Formula; Symmetry; Functional; Refractive index at 589 nm
triclinic SbICl4; P1; r2SCAN+rVV10 shifted to the HSE06 gap; 1.68